{"compound": "Rb2HfBr6", "space_group": "#186", "method": "r2SCAN+rVV10", "magnetization M [μB/atom]": 0.00}
{"compound": "GdAuAl3", "space_group": "#123", "method": "r²SCAN", "remark": "the magnetic order is undecided", "magnetization M [μB/atom]": 0.00}
{"compound": "Mn2O3Br", "space_group": "#166", "method": "PBE", "magnetization M [μB/atom]": 0.67}
{"compound": "YPS", "space_group": "#11", "method": "r²SCAN", "magnetization M [μB/atom]": 0.00}
{"compound": "Ag2SrSnTe4", "space_group": "I222", "method": "r²SCAN", "magnetization M [μB/atom]": 0.00}
{"compound": "CrTa2O6", "space_group": "#136", "method": "r²SCAN", "magnetization M [μB/atom]": 0.00}
{"compound": "Ba2ScTaS6", "space_group": "#14", "method": "PBE", "magnetization M [μB/atom]": 0.00}
{"compound": "IrOsO4", "space_group": "#109", "method": "PBEsol", "magnetization M [μB/atom]": 0.00}
{"compound": "SrLaZn2Sn2", "space_group": "#164", "method": "r²SCAN", "magnetization M [μB/atom]": 0.00}
{"compound": "NiH3AsO6", "space_group": "#173", "method": "r2SCAN+rVV10", "magnetization M [μB/atom]": 0.00}
{"compound": "NdSmO3", "space_group": "Cmc21", "method": "r²SCAN", "remark": "4f moments left out", "magnetization M [μB/atom]": 0.00}
{"compound": "LuCu3S4", "space_group": "#160", "method": "r²SCAN", "magnetization M [μB/atom]": 0.00}